DFT results

V5Mo4 (P-3m1)
functional: PET-OMat-S (machine-learned potential)
bulk modulus: 211 GPa

YHf3N4 (P63/mmc)
functional: BEEF-vdW
formation energy from the elements: -1.69 eV atom⁻¹